Formula, Symmetry, Case, Method, Remark, Result, experimental value
cubic SrPdAg4, F-43m, -, DFT-HSE06, -, DOS near EF (about ±0.2 eV) 0.211 states/eV per atom, -
LiYTe2, P3m1, -, PET-OMat-S (machine-learned potential), -, min. optical phonon freq. at Γ (imag. as negative) 71.15 cm⁻¹, -
trigonal VSnS2Se2, P-3m1, (0001) plane strained biaxially by +2%, OFR2, -, net magnetization 0.18 μB/atom, -
Mg3V2O8, Cmce, +1% biaxial strain in the (001) plane, DFT-PBEsol, without LO-TO splitting, highest phonon wavenumber at q = 0 (without LO–TO splitting) 903 cm⁻¹, -
SrMoO4, C2/c, on the lattice of HgMoO4, HSE06+BSE, -, Eb (lowest direct exciton) 1.521 eV; optical gap (lowest bright exciton) 3.569 eV; refractive index at λ = 589 nm from the Bethe–Salpeter equation 2.066, unstrained SrMoO4 (I41/a): refractive index 1.91 (at 589 nm)
monoclinic B5N2PAs2, Cm, -, DFT-PBEsol, -, conduction-band effective mass 0.49 mₑ, -
W4Ti3, R3m, -, DFT-HSE06, -, average volume per atom 16.0 Å³/atom, -
tetragonal CaTl2SnSe4, I-42m, -, WC, -, calculated minimum direct energy gap 0.774 eV, -
Ag3Al, Cmmm, on the lattice of Zn3Al, DFT-PBEsol, -, min. optical phonon freq. at Γ (imag. as negative) 53.63 cm⁻¹; electron-phonon coupling constant λ 0.246; electronic MFP λe (T = 300 K) 21.42 nm, -
tetragonal MnPt8, I4/mmm, "[100], [001] shear strain component = +6.75%", HISS, -, net magnetization 0.87 μB/atom, -
triclinic ZnIn3PTe4, P1, -, DFT-HSE06, -, average volume per atom 32.2 Å³/atom, -
RbLiGeF6, P312, -, PET-MAD-S 1.6 (machine-learned potential), -, average volume per atom 15.4 Å³/atom, -
In2Ga2PSb3, Cm, -, DFT-r2SCAN, -, formation energy per atom -0.26 eV per atom, -
tetragonal NiAg4Al5, P4/mmm, -, DFT (LDA), -, DOS near EF (about ±0.2 eV) 0.329 states/eV per atom, -
HgN2, C2/m, -, DFT (LDA), -, conduction-band effective mass 0.18 mₑ, -
trigonal Ti4MoS5Se5, P3m1, -, DFT-HSE06, -, calculated E_gap 0.00 eV, -
BaAg2Si2, I4/mmm, on the lattice of BaAg2Ge2, LDA+SOC, -, DOS near EF (about ±0.2 eV) 0.375 states/eV per atom, -
wurtzite SiGe, P63mc, +3.6% shear strain between [11-20] and [0001], DFT (LDA), -, ΔE vs. the undeformed cell 3.891 meV atom⁻¹; shearing stress (τ) 1.670 GPa, -
tetragonal Mg5O2Te3, I-4m2, -, DFT-PBEsol, -, K0 57 GPa, -
Be2CdZnTe4, P3m1, -, MACE-MPA-0 (machine-learned potential), -, formation energy per atom -0.37 eV per atom, -
monoclinic CuC2N2S2, C2/m, -, rVV10, -, net magnetization 0.14 μB/atom, -
Sc4TiO8, C2/m, -1.5% biaxial strain in the (010) plane, DFT-PBEsol, without LO-TO splitting, highest phonon wavenumber at q = 0 (without LO–TO splitting) 712 cm⁻¹, -
Pt, Fm-3m, "+2.25% biaxial strain in the (111) plane, other dimensions held", DFT-r2SCAN, -, intrinsic resistivity at 300 K 13.8 μΩ·cm, "unstrained Pt (face-centered cubic, Fm-3m): resistivity 10.6 μΩ cm"
tetragonal ReFe4, I4/mmm, -, PET-OMat-S (machine-learned potential), -, K0 198 GPa, -